Task: estimate the CCSD(T) with measured sublimation enthalpies result for the reaction WCl5(g) + 5/4 CH3OH(g) → W(s) + 5/4 CO(g) + 5 HCl(g).
Answer: ΔH_r at 298 K 1.05 eV

Task: estimate the r2SCAN+rVV10 result for the reaction O-H* + Ge(OEt)4 → O-Ge(OEt)3* + EtOH (first ligand exchange) on hydroxylated α-phase Al2O3(0001) at 15.3 bridging OH per nm² (1.37 nm² cell) (remark: this method missed its lab check on barriers).
Answer: E_a (from the adsorbed state) 0.35 eV, barrier height measured from the separated reactants -0.96 eV, activation barrier for the reverse reaction, starting from the adsorbed products 0.66 eV and overall barrier height including desorption, max(E_j − E_i) over all states i and later states j 0.87 eV

Q: What does HSE06 give for a V_N–O complex near the Si3N4/polar GaN interface (1.5 Å into the amorphous Si3N4 from interface 1, the Ga face, (0001), of GaN against Si3N4) (remark: one site in one model; the defect moves or rebonds away from this site; not checked against measurements)?
A: The detachment energy of oxygen as a free atom, with the charge state staying at +1 is 7.68 eV, the detachment energy of oxygen as a free atom, with the charge state staying at 0 is 7.09 eV, the detachment energy of oxygen as a free atom, with the charge state staying at -1 is 7.06 eV, the energy released on binding a free O atom when E_F lies at the top of the GaN valence band is 7.68 eV, the oxygen binding energy referenced to the isolated atom (Fermi energy at the center of the GaN bandgap, positive if favorable) is 7.68 eV and the binding energy with respect to free atomic oxygen for a Fermi level at the GaN conduction-band edge (positive means favourable) is 7.06 eV.

Q: What does r2SCAN+rVV10 give for the band of the O-H stretch of hydrogen-bonded OH bonded to Si (one mode per cell) at the reacting site before the step O-H* + O-Hf(OMe)3* → (O)2Hf(OMe)2* + MeOH (earlier: Hf(OMe)4 monomer binds at O-H and loses OMe as MeOH) on a-SiO2 (4.1 OH/nm²) (1.5 nm² cell) (remark: such values missed their lab check in r2SCAN+rVV10; one small patch, and a learned potential made the glass)?
A: The harmonic vibrational frequency is 3291 cm-1 and the harmonic freq. (deuterated, H → D) is 2400 cm-1.

Q: What does HSE06 (relaxed in HSE06) give for missing oxygen atom in amorphous In-Ga oxide with an In-to-Ga atomic ratio of 1:1 (30 sampled sites that can trap electrons, Fermi level at the conduction band minimum) (remark: a learned potential made the glass; not checked against measurements)?
A: The percentage of sites whose stable charge state is 0 is 20 %.

Task: estimate the RPBE result for an ordered alloy with Ti on 1 of 16 Mo sites in Mo (space group Im-3m) (neutral Mo15Ti cell of symmetry Pm-3m).
Answer: mean lattice parameter ⟨a⟩ (host-cell basis) 3.176 Å

Q: What does r2SCAN+rVV10 give for HfO2:(Y,Ta) in the polar Pca2₁ phase, on 6.25% and 6.25% of cation sites respectively ((001) film at +2% biaxial strain, one quasi-random Hf28Y2Ta2O64 cell, uniform polarization reversal with the polar and spacer layers swapping roles) (remark: this method missed its lab check; the path passes a structure below both polar states; real films switch at far lower fields)?
A: The E_c,int from the path's maximum slope, forward direction is 21.1 MV/cm and the backward intrinsic coercive field (maximum-slope estimate from the switching path) is 24.3 MV/cm.

Q: What does r2SCAN give for an As-on-Ga antisite neighboring a C dopant on an As site in GaAs (charge +1, C3v symmetry, local vibrational mode: the 2nd highest of 2, mainly a stretch of As-C)?
A: The harmonic frequency is 494 cm-1, the harmonic vibrational frequency (64-site supercell, single k-point) is 474 cm-1 and the harmonic wavenumber ν̃ with the defect's carbon-12 atom replaced by carbon-13 is 475 cm-1.

Q: What does r2SCAN ΔSCF on HSE06 geometries give for an N atom (bonded to 2 Si at 1.68 to 1.71 Å and 1 Ga at 1.91 Å; 2.7 Å from the defect's centre; 1.1 Å into the amorphous Si3N4 from the interface at the metal face (0001) of Al0.25Ga0.75N) at an N dangling bond (backed by two Si and one Al) (charge -1; 1.1 Å into the amorphous Si3N4 from the interface at the metal face (0001) of Al0.25Ga0.75N) in a stack of slab of Al0.25Ga0.75N with Si3N4-covered polar faces (remark: atoms' shifts narrowly missed their lab check; one small model of the interface)?
A: The defect-induced shift in the N 1s binding energy of the same atom is -0.77 eV.

Q: What does rev-vdW-DF2 give for Al(CH3CH(CH2)CH3)3 adsorbed on Al/Ni-terminated NiAl(110) precovered with 3.0 (EtCp) per nm² (1.64 nm² cell)?
A: The net Bader charge of the adsorbate is 0.00 e, the ΔΦ_ads is -0.08 eV and the highest unscaled harmonic adsorbate frequency ω_max is 3005 cm-1.

Q: What does DD-r2SCAN + one-dimensional multiphonon theory with HSE06 coupling give for a F interstitial defect neighboring an O interstitial defect in Si (net spin 1 μB at charge 0 and 0 μB at charge -1, in a metastable form at charge 0) (remark: one charge is never the lowest (negative U); such values missed their lab check badly, and real capture can be far faster)?
A: The direct multiphonon-emission cross section for conduction-band electron capture at 300 K, q = 0 is 3.4e-16 cm².

Task: estimate the r2SCAN ΔSCF on r2SCAN+rVV10 geometries result for a surface O atom (bonded to 3 Hf; 3.9 Å below the adsorbate-free surface's top heavy atom) beside intact adsorbed Ta(NMe2)5 on OH-terminated amorphous HfO2 (6.7 OH nm⁻²) (coverage 0.84 per nm²) (remark: its lab check passed, but had no case like this; one small patch, and a learned potential made the glass; a bond of the surface opens).
Answer: O 1s core ionization energy (relative to the vacuum level of the surface with no adsorbate, calibrated using one experimental peak) 534.25 eV, XPS chemical shift of O 1s from the substrate component -0.10 eV, initial-state O 1s chemical shift referenced to the substrate signal -0.15 eV and relaxation contribution to the O 1s chemical shift with respect to the substrate peak 0.05 eV

Q: What does TASK give for V_O defect in the interface region of a-La2O3 on a-HfO2 (1.2 Å into the amorphous La2O3 from interface 1, at a site bonded to 1 Hf + 3 La) (remark: one site in one model; includes a wider rearrangement of the stack; not converged with the cell's size; a lower structure may be missing; the same calculation in HSE06 missed its lab check)?
A: The (+2/+1) charge transition level above the VBM of amorphous La2O3 is 2.59 eV.

Q: What does r2SCAN+rVV10 give for CHF3 on a GaN(0001) slab with OH on three out of four top Ga atoms and H2O on the others (coverage 0.95 per nm², intact) (remark: the slab has an unscreened polarization field; the surface is metastable, as it has a lower form)?
A: The shortest adsorbate-surface H(ads)···O(surf) contact (non-bonded) is 2.13 Å, the largest change in C–F bond distance upon adsorption is 0.018 Å and the largest change in C–H bond distance upon adsorption is -0.001 Å.

Task: estimate the LAK on r2SCAN geometries result for an O atom (bonded to 2 Ga and 1 Zn; 3.07 Å from the defect) at an O vacancy (charge +2; the missing O was bonded to 2 Ga and 1 Zn; nearest metals Ga at 1.8 Å, Zn at 2.3 Å, Ga at 2.4 Å, Ga at 3.1 Å and Ga at 3.1 Å) in amorphous oxide of Ga and Zn in the atomic ratio 2:1 (remark: such values missed their lab check; a learned potential made the glass).
Answer: NQCC C_Q for ¹⁷O 4.53 MHz

Q: What does r2SCAN ΔSCF give for a Hf atom (bonded to 6 O at 1.91 to 2.25 Å and 1 Cl at 2.42 Å; bonded to the added Cl; 3.0 Å into the orthorhombic Hf0.5Zr0.5O2 from the electrode's outer plane that the polarization points towards) at Cl on O's site (1.5 Å into the orthorhombic Hf0.5Zr0.5O2 from the electrode's outer plane that the polarization points towards) in a stack of orthorhombic-phase Hf0.5Zr0.5O2 with TiN(111) top and bottom electrodes and 5.6 O atoms added per nm² (remark: atoms' shifts narrowly missed their lab check; one small model of the interface; the oxide has a head-to-head domain wall; without the defect, a final state screened by an electron from the metal, up to 1 eV under the poorly screened one; a final state screened by an electron from the metal, up to 1 eV under the poorly screened one; the frozen core made Hf's shifts 21% too large in test molecules)?
A: The defect-induced shift in the Hf 4f binding energy of the same atom is -0.14 eV.

Q: What does DD-PBE0 on HSE06 geometries give for Sc on Hf's site next to interstitial H in HfZrO4 (space group Pc) (polar orthorhombic phase, Hf and Zr in alternate (001) planes, charge +1, spin 1/2, about C1 symmetry, nucleus: O with 2 Hf at 2.02 to 2.23 Å and 1 Zr at 2.17 Å, 2.57 Å from the atom with the most spin)?
A: The ¹⁷O isotropic hyperfine coupling constant is -15.0 MHz, the ¹⁷O dipolar hyperfine coupling T (A∥ = a_iso + 2T) is -17.3 MHz, the eQV_zz/h at the ¹⁷O nucleus is 1.99 MHz and the net spin within the atom's Voronoi cell is 0.101 electrons.

Task: estimate the HSE06 on r2SCAN geometries result for an O atom (bonded to 4 In; 3.20 Å from the defect) at interstitial H (charge -1; as a hydroxyl; nearest metals In at 2.5 Å, In at 2.6 Å, In at 2.6 Å, Ga at 2.7 Å and Zn at 3.0 Å) in amorphous In-Ga-Zn-O (In:Ga:Zn = 5:1:3) (remark: such values missed their lab check; a learned potential made the glass; it may ionize in a larger cell; metals trap two of the electrons, and in HSE06 such forms are almost never as stable as charge +1).
Answer: NQCC C_Q for ¹⁷O 1.68 MHz

Q: What does LAK with a full core hole on r2SCAN geometries give for an O atom (neighbours Ga at 1.84 Å (which has 4 O), Zn at 1.91 Å (4 O), Ga at 1.94 Å (5 O)) in amorphous oxide of Ga and Zn in the atomic ratio 1:2 (defect-free, quenched sample 4, 1 eV broadening, energy scale calibrated to ZnO's measured peak) (remark: such values missed their lab check; a learned potential made the glass)?
A: The O K-edge XANES onset energy at σ = 0.25 Mb is 532.46 eV, the intensity-weighted mean energy of the O K-edge absorption (528–548 eV) is 538.68 eV and the X-ray energy at which the O K-edge absorption has its only peak is 534.6 eV.

Q: What does rev-vdW-DF2//r2SCAN+rVV10 give for the reaction 1/2 O2(g) → O(surface) on initially bare CoSi2(111), ending in a Si-Co-Si trilayer, after adsorbing 16.4 O per nm² (1.10 nm² cell) (remark: not checked against measurements; a rebuilt layer, which a real surface needn't reach; the slab may be too thin)?
A: The mean ΔE_rxn from zero up to this coverage is -4.00 eV and the ΔE_r averaged over the coverage interval starting at 12.8 nm⁻² and ending at this coverage is -4.22 eV.

Task: estimate the RPBE//r2SCAN+rVV10 result for the reaction SiH3* + H* → SiH4(g) (recombinative desorption) at an adatom and the nearest rest atom (N-SiH3 and In-H) on otherwise hydrogen-terminated InN(0001) 2×2 surface with nitrogen adatoms (1.30 nm² cell) (remark: r2SCAN+rVV10 missed its lab check on barriers; the reference surface relaxed to a lower form).
Answer: activation energy E_a 2.47 eV and E_a,rev (from adsorbed products) 0.01 eV

Q: What does r2SCAN give for an H atom (nearest O at 0.966 and 2.48 Å; its O has Ga at 1.94 Å (which has 6 O), In at 2.28 Å (6 O)) at an O vacancy with one H 3.0 Å away (charge 0; as a hydroxyl; the missing O was bonded to 1 In and 2 Ga; the metals nearest to the vacant site are Ga at 1.4 Å, In at 1.7 Å, Ga at 1.7 Å, Ga at 3.3 Å and Ga at 3.4 Å) in amorphous In-Ga-Zn-O (In:Ga:Zn = 1:4:1) (remark: not checked against measurements; a learned potential made the glass; it may ionize in a larger cell)?
A: The ¹H isotropic hyperfine coupling constant is -0.2 MHz, the A_min(¹H) (hyperfine principal value of smallest magnitude) is -0.7 MHz, the ¹H hyperfine coupling tensor principal component (intermediate in magnitude) is -1.6 MHz and the largest-magnitude principal value of the ¹H hyperfine tensor is 1.8 MHz.

Q: What does HSE06 on r2SCAN geometries give for InGaZnO4 (space group R3m) doped with 1.4×10²¹ cm⁻³ Ce on 11.1% of the Zn sites (crystal with Ga and Zn in separate layers, periodic array of neutral dopants, at the undoped r2SCAN lattice, no spin-orbit coupling) (remark: this method missed its lab check)?
A: The m_opt,∥c (undoped host, RBA, matched electron concentration) is 0.534 m0 and the free-carrier optical mass for light polarized perpendicular to c (rigid-band host, equal electron concentration) is 0.424 m0.

Q: What does r2SCAN give for a Zn atom (bonded to 3 O; to 4 O without the defect; 3.76 Å from the defect) at an O vacancy holding two H (charge +2; as one H on metal and a hydroxyl; the missing O was bonded to 4 Zn; nearest metals Zn at 1.7 Å, Zn at 2.0 Å, Zn at 2.2 Å, Zn at 2.6 Å and In at 3.1 Å) in amorphous oxide of In and Zn in the atomic ratio 1:5 (remark: not checked against measurements; a learned potential made the glass; includes a lasting rearrangement of the glass; without the cell's charged background, about 0.2 eV higher per unit of positive charge; with the core hole its sign may differ)?
A: The initial-state chemical shift of the Zn 1s binding energy from its mean in the defect-free film is 0.69 eV and the initial-state contribution to the Zn 1s binding energy shift, referenced to the same atom with no defect present is 0.47 eV.